| formula | symmetry | functional | result |
|---|---|---|---|
| Ho₈Cr₇SbO₃₂ | I222 | r2SCAN+U | formation energy from the elements -2.8 eV per atom |
| La₇Mo₇O₃₀ | R-3 | r2SCAN+U | volume 13 Å³ per atom |